Simulation summary

Formula & Case & Functional & Remark & Result \\
\hline
GeSe (amorphous) & reaction Ge-Ge + H2 → Ge-H + H-Ge of one molecule with one Ge-Ge bond, at one 2.5 Å bond picked for a low product, with the attacked Ge bonded to 3 Se and 1 Ge, and the leaving Ge to 4 Ge at angles of 82°, 107° and 112° to the bond & PBE0-D3(BJ) on r²SCAN+rVV10 geometries & barely checked against measurements; a learned potential made the glass; probably about 0.2 eV too low, to judge by coupled cluster on molecules & relative TS energy ΔETS (w.r.t. the gas-phase reactant and guest-free glass) 1.83 eV; reaction barrier measured from the molecule's most stable state beside the bond 1.53 eV \\
silicon-rich amorphous SiN:H containing 13 at.% hydrogen (modeled as Si52N56H16) & reaction Si-H + HCl → Si-Cl + H2 of one molecule with one Si-H bond, one site selected for low TS energy, d(Si–H) = 1.48 Å, attacked Si with 1 H and 3 N neighbors, leaving H with 1 Si & r²SCAN on r²SCAN+rVV10 geometries & barely checked against measurements; the glass is a bond-switching model; probably about 0.2 eV too low, to judge by coupled cluster on molecules & relative TS energy ΔETS (w.r.t. the gas-phase reactant and guest-free glass) 1.07 eV; reaction barrier measured from the molecule's most stable state beside the bond 1.14 eV \\
amorphous Nb2O5 & reaction Nb-O + NH3 → Nb-NH2 + H-O of one molecule with one Nb-O bond, at one 2.05 Å bond picked as typical, with the attacked Nb bonded to 7 O, and the leaving O to 2 Nb at an angle of 110° to the bond & r²SCAN on r²SCAN+rVV10 geometries & barely checked against measurements; a learned potential made the glass; other bonds change too; probably about 0.2 eV too low, to judge by coupled cluster on molecules; the search is unsure in glasses with a metal; the attacked bond doesn't fully break & relative TS energy ΔETS (w.r.t. the gas-phase reactant and guest-free glass) 1.71 eV \\
GeS2 (amorphous) & reaction S-S + HBr → S-Br + H-S of one molecule with one S-S bond, at one 2.06 Å bond picked as typical, with the attacked S bonded to 2 S, and the leaving S to 1 S and 1 Ge at an angle of 96° to the bond & PBE0-D3(BJ) on r²SCAN+rVV10 geometries & barely checked against measurements; a learned potential made the glass; probably about 0.2 eV too low, to judge by coupled cluster on molecules & relative TS energy ΔETS (w.r.t. the gas-phase reactant and guest-free glass) 1.59 eV; reaction barrier measured from the molecule's most stable state beside the bond 1.79 eV \\
SrTiO3 (amorphous) & reaction Ti-O + H2 → Ti-H + H-O of one molecule with one Ti-O bond, for one 1.98 Å Ti–O bond chosen for a low-energy transition state, attacked Ti bonded to 5 O, leaving O bonded to 3 Ti and 1 Sr at 96°, 107° and 156° to that bond & r²SCAN+rVV10 & barely checked against measurements; a learned potential made the glass; other bonds change too; probably about 0.2 eV too low, to judge by coupled cluster on molecules; the search is unsure in glasses with a metal; reducing the cations instead may be far more favourable; the attacked bond doesn't fully break & relative TS energy ΔETS (w.r.t. the gas-phase reactant and guest-free glass) 0.73 eV \\
a-SiOCN containing 11 at.% H (Si40O40N18C10H14 cell) & reaction Si-C + HCl → Si-Cl + H-C of one molecule with one Si-C bond, lowest of all such bonds tested & r²SCAN+rVV10 & barely checked against measurements; the glass is a bond-switching model; probably about 0.2 eV too low, to judge by coupled cluster on molecules; includes a lasting rearrangement of the glass; a higher saddle may lie on the way & relative TS energy ΔETS (w.r.t. the gas-phase reactant and guest-free glass) 0.71 eV \\
LaAlO3 (amorphous) & reaction La-O + H2 → La-H + H-O of one molecule with one La-O bond, lowest of all such bonds tested & r²SCAN on r²SCAN+rVV10 geometries & barely checked against measurements; a learned potential made the glass; probably about 0.2 eV too low, to judge by coupled cluster on molecules; the search is unsure in glasses with a metal; the attacked bond doesn't fully break & relative TS energy ΔETS (w.r.t. the gas-phase reactant and guest-free glass) 0.40 eV \\
α-cristobalite SiO2(101) with 4.9 single Si-OH groups per nm² & reaction O-Co(acac)2* + H2O → O-Co(OH)(acac)* + Hacac (co-reactant's ligand exchange; following O-H* + Co(acac)3 → O-Co(acac)2* + Hacac; the grafted Co is bonded to one O and one OH of the surface), surface cell area 1.63 nm² & RPBE//r²SCAN+rVV10 & r2SCAN+rVV10 missed its lab check on barriers; a lower path may exist; a spin crossing wasn't calculated; a structure isn't fully relaxed & saddle-point energy relative to the separated reactants 0.61 eV \\
La2Si2O7 (amorphous) & reaction La-O + H2 → La-H + H-O of one molecule with one La-O bond, reaction at one typical 2.53 Å bond, where the attacked La has 8 O ligands and the departing O binds 4 La at 93°, 103° and 111° to that bond & r²SCAN on r²SCAN+rVV10 geometries & barely checked against measurements; a learned potential made the glass; other bonds change too; probably about 0.2 eV too low, to judge by coupled cluster on molecules; the search is unsure in glasses with a metal; counted from a lower form of the glass & relative TS energy ΔETS (w.r.t. the gas-phase reactant and guest-free glass) 2.20 eV \\
(2×1) Si(100) with H on every dimer atom, one each & etch step (*Si)2SiBr2 + Br(g) → (*Si)SiBr3 + *Si• (Br• breaking the Si-Si back bond; once the site has reacted with 1 HBr), surface unit cell of 1.18 nm² & rev-vdW-DF2//r²SCAN+rVV10 & r2SCAN+rVV10 missed its lab check on barriers; a barrierless path may exist; a structure isn't fully relaxed; its electronic state is in doubt; semilocal DFT tends to lower or remove radicals' barriers; the path was followed in a higher electronic state; without the halogen atom's spin-orbit coupling & transition-state energy vs. reactants at infinite separation -1.21 eV \\